Calculated properties

At the B3LYP-D4/C-PCM level, the transition state in the aqueous cleavage of the Ta-O bond of TaO(OH)2-OTaO(OH)2 (a cluster model of Ta2O5) by acid hydrolysis with H3O⁺ (2 further explicit waters, etchant at 1 mol/L, hydrolysis; at this point: Ta-O breaks) shows a distance between the central Ta and the leaving O of 3.321 Å and an imag. freq. (abs. value) of 59 cm-1.